First-principles data

Task: estimate the HISS+SOC result for a sheet of Co2AsTe2 (two layers, turned 180°, Te over Te).
Answer: calculated band gap 0.00 eV

Task: estimate the HSEsol result for Ti4CrMoCo2 (space group P4/mmm) (1 + 1 superlattice).
Answer: density of states within about 0.4 eV of the Fermi level 0.534 states/eV per atom, spin polarisation near the Fermi level -13.44 % and largest spin moment on one atom 2.874 μB